Simulation summary

| Crystal | Symmetry | Theory | Result |
|---|---|---|---|
| Al5Ag3Ca2 | P-4m2, tetragonal | DFT (r2SCAN) | ΔE_f -0.21 eV per atom |
| In7PtBa2 | P-4m2, tetragonal | DFT (r2SCAN) | computed band-gap energy 0.00 eV |
| MoTaB3 | Cmcm, orthorhombic | DFT (r2SCAN) | orbital-resolved DOS at E_F for Ta 5d (eV⁻¹ per Ta atom) 0.36; orbital-resolved DOS at E_F for Mo 4d (eV⁻¹ per Mo atom) 0.79; orbital-resolved DOS at E_F for B 2p (eV⁻¹ per B atom) 0.067 |
| ErPdPb | P-62m | DFT (r2SCAN) | volume 22.1 Å³/atom |
| Al3Ir2Ba2 | C2/m, monoclinic | DFT (r2SCAN) | orbital-resolved DOS at E_F for Ba 5d (eV⁻¹ per Ba atom) 0.51; orbital-resolved DOS at E_F for Ir 5d (eV⁻¹ per Ir atom) 0.33; orbital-resolved DOS at E_F for Al 3p (eV⁻¹ per Al atom) 0.37 |
| BaSe2 | C2/m, monoclinic | r2SCAN+rVV10 | electron DOS effective mass 1.5 m_0; effective density of states for electrons at room temperature 4.6e+19 cm^-3; energy difference between the first and second conduction bands 0.98 eV; hole effective mass 0.31 m_0; m_h* (DOS) 0.96 m_0; 300 K effective density of valence-band states N_V 2.4e+19 cm^-3 |
| UNa3Ge2Te6 | C2/m, monoclinic | r2SCAN+rVV10 | hole effective mass along [100] 0.59 m_0; hole effective mass along the b axis 0.78 m_0; out-of-plane hole effective mass (⊥ ab) 2.6 m_0 |
| Nb5Al4 | P63/mcm | DFT (r2SCAN) | ΔE_f -0.32 eV per atom |